First-principles data

When Al2Cu (Immm) is calculated with PW91, the electronic density of states near the Fermi level (within about 0.2 eV) is 0.339 states/eV per atom and the average Fermi velocity is 10.88 10⁵ m/s.
We ran PBE+D3(BJ) on a sheet of PdTiMoS6 (Cm) (1 layer) and found that its electronic density of states near the Fermi level (within about 0.2 eV) is 0.229 states/eV per atom.